1. potassium thallium neptunium telluride K2TlNpTe4 in #10: hybrid DFT (HSE06) computed band gap E_g 0.0 eV
2. titanium vanadium oxide TiVO4 in #65: r2SCAN+U volume 10 Å³/atom
3. Zr2RuPd in P4/mmm: DFT (r2SCAN) interband ε_2 at 0.5 eV 65, interband ε_2 at 0.75 eV 37, interband ε_2 at 1 eV 34, interband ε_2 at 1.25 eV 23, interband ε_2 at 1.5 eV 16, interband ε_2 at 2 eV 17
4. Sc-Ni-Zn compound Sc6Ni5Zn in #65: DFT (r2SCAN) G 47.0 GPa, elastic modulus 123 GPa, Poisson's ratio 0.31, volumetric mass density 5.43 g/cc, inverse volume compressibility 110 GPa, universal elastic anisotropy index 0.02